Calculated properties

- ZrNH (space group No. 62): r²SCAN ΔE (ZrBeSi-type phase − this phase) 88 meV per atom